DFT results

Task: estimate the hybrid DFT (HSE06) result for a Hf-for-Al substitution (Hf_Al) in wurtzite AlN [#186] (charge -1, spin 1, about Cs symmetry, nucleus: Al with 4 N at 1.87 to 1.91 Å, 3.35 Å from the atom with the most spin) (remark: the ground state is unsure; the isotropic part lacks core polarization).
Answer: smallest-magnitude principal value of the ²⁷Al hyperfine tensor 16.9 MHz, ²⁷Al principal hyperfine constant Aii (middle in magnitude) 17.1 MHz and ²⁷Al principal hyperfine constant Aii (largest in magnitude) 19.7 MHz

Task: estimate the hybrid DFT (HSE06) result for Ru at an interstitial site (Ruᵢ) in alpha-Al₂O₃ (charge +1, spin 1/2, about Ci symmetry, nucleus: Al with 6 O at 1.82 to 1.99 Å, 3.73 Å from the atom with the most spin, mean of 2 alike) (remark: the isotropic part lacks core polarization).
Answer: smallest-magnitude principal value of the ²⁷Al hyperfine tensor 8.03 MHz, ²⁷Al principal hyperfine constant Aii (middle in magnitude) 8.40 MHz and ²⁷Al principal hyperfine constant Aii (largest in magnitude) 11.4 MHz